compound, symmetry, case, method, formation enthalpy [eV]
PdAgCu2, P4/mmm, "neutral Cu-on-Ag antisite, 32-atom cell, from the pure elements", PBEsol, -0.08